{"formula": "polar orthorhombic zirconia", "case": "B in an interstitial position (Bᵢ), using elemental reference phases for the atomic chemical potentials", "xc": "rev-vdW-DF2 with HSE06 band edges", "remark": "a lower state may be missing; not checked against measurements", "defect formation enthalpy with the Fermi energy at midgap [eV]": 0.27, "stable charge state q at midgap EF [e]": 3}
{"formula": "single silicon atom adsorbed on the Ru/Si-terminated (110) face of RuSi in the CsCl structure", "case": "bulk-terminated surface", "xc": "r2SCAN + transition-state theory with r2SCAN vibrations", "remark": "this method missed its lab check on pure metals' adatoms", "log10 of the defect diffusion coefficient along [001] in cm²/s at 300 °C": -6.8, "decimal logarithm of the thickness-weighted surface mass diffusivity δD in cm³/s at 100 °C, [001] direction, in the stoichiometric crystal": -18.8, "decimal logarithm of the thickness-weighted surface mass diffusivity δD in cm³/s at 300 °C, [001] direction, in the stoichiometric crystal": -16.0, "decimal logarithm of the thickness-weighted surface mass diffusivity δD in cm³/s at 400 °C, [001] direction, in the stoichiometric crystal": -15.2}
{"formula": "gaseous NbI5", "case": "10 Pa in 100 Pa of N2", "xc": "ωB97M(2)//PBE0-D3(BJ)", "remark": "not checked against measurements", "log₁₀ of the equilibrium monomer fraction on a formula-unit basis at 100 °C": 0.0, "log₁₀ of the equilibrium monomer fraction on a formula-unit basis at 200 °C": 0.0, "log₁₀ of the equilibrium monomer fraction on a formula-unit basis at 300 °C": 0.0, "log₁₀ of the equilibrium monomer fraction on a formula-unit basis at 400 °C": 0.0}
{"formula": "the gas-phase dissociative ionization e⁻ + RuCp(allyl)(CO) → RuCp(allyl) + CO⁺ + 2 e⁻", "xc": "ωB97M-V//ωB97X-D3(BJ)", "remark": "not checked against measurements", "Eth (thermochemical, 0 K) [eV]": 16.14}
{"formula": "amorphous Al2O3 with 7.2 F per nm²", "case": "reaction Al* + 3 F* + 2 SiH4(g) → Al vacancy + AlH2F(g) + 2 SiH3F(g) at a top Al atom (originally bonded to 2 O and 2 F), 1.11 nm² cell", "xc": "ωB97M-V//r2SCAN+rVV10", "remark": "r2SCAN+rVV10 missed its lab check on which materials etch; one patch of a glass that a learned potential made; the surface is metastable, as it has a lower form", "overall reaction energy per removed atom [eV]": 4.21}
{"formula": "cod adsorbed on Al-terminated θ-CuAl2(001)", "case": "cod: 1,5-cyclooctadiene", "xc": "detailed balance with unit sticking on r2SCAN+rVV10//rev-vdW-DF2", "remark": "the same calculation in rev-vdW-DF2 missed its lab check on binding energies", "log₁₀ of the desorption rate coefficient in s⁻¹ at 200 °C": 2.4, "log₁₀ of the desorption rate coefficient in s⁻¹ at 300 °C": 5.1, "log₁₀ of the desorption rate coefficient in s⁻¹ at 400 °C": 6.9}
{"formula": "[Cu(C₃H₂O₄)(H₂O)₂]⁻(aq)", "case": "T-shaped, singlet, ligand bound by 1 carboxyl O; ligand, in any protonation state: malonate", "xc": "B3LYP-D4/C-PCM with no outer waters", "Cu–O_carboxyl bond distance [Å]": 1.919, "shortest copper–water bond length [Å]": 1.963, "longest Cu–water bond distance [Å]": 2.362}
{"formula": "gaseous SnCpMe3⁺", "case": "doublet, cation of: (cyclopentadienyl)trimethyltin", "xc": "ωB97X-D3(BJ)", "shortest center-to-ligand Sn-C distance [Å]": 2.109, "largest Sn–C separation between centre and ligand [Å]": 3.742, "minimum C-Sn-C angle [deg]": 116, "max. bond angle C-Sn-C [deg]": 117, "smallest C–Sn–Cp(centroid) angle [deg]": 80, "C-Sn-Cp angle (max.) [deg]": 111}